First-principles data

An In atom (bonded to 5 O; to 6 O without the defect; 2.60 Å from the defect) at an O vacancy holding one H (charge +1; as H on metal; the missing O was bonded to 1 In and 3 Zn; nearest metals Zn at 1.9 Å, Zn at 2.3 Å, In at 2.6 Å, Zn at 2.9 Å and Ga at 3.2 Å) in a-InGaZnO<sub>4</sub> obtained at a quenching rate of 270 K ps⁻¹ was studied in r2SCAN (remark: not checked against measurements; a learned potential made the glass; includes a lasting rearrangement of the glass; without the cell's charged background, about 0.2 eV higher per unit of positive charge; with the core hole its sign may differ), where its ΔE<sub>B</sub>(In 1s, initial state) with respect to the pristine-film In average equals -0.23 eV and its ΔE<sub>B</sub>(In 1s, initial state) with respect to the same site in the defect-free cell equals 0.13 eV.